{"formula": "Mg3V2O8", "sg": "Cmce", "xc": "HSE06", "calculated bandgap energy [eV]": 4.96, "observed": "optical gap = 3.85 eV (fundamental absorption boundary, optical absorption)"}
{"formula": "FeCoNi", "sg": "I4mm", "xc": "MACE-MPA-0 (machine-learned potential)", "average volume per atom [Å³ per atom]": 11.3}
{"formula": "BaCd2Sb2", "sg": "Fmmm", "xc": "HSE06", "calculated bandgap energy [eV]": 0.00}
{"formula": "Zr8HfTiGa2", "sg": "I4/mmm", "xc": "PET-OMAD-S (machine-learned potential)", "average volume per atom [Å³ per atom]": 20.5}